Calculated properties

Within DFT (PBEsol), ZrCo3B2 (space group #166) (at the r2SCAN equilibrium geometry) is found to have a product ρλ of resistivity and mean free path (constant mean free path, along a) of 29.1 ×10⁻¹⁶ Ω m², a product ρλ of resistivity and mean free path (constant mean free path, along c) of 9.71 ×10⁻¹⁶ Ω m² and a product ρλ of resistivity and mean free path (constant mean free path, from the conductivity's mean over directions) of 17.5 ×10⁻¹⁶ Ω m².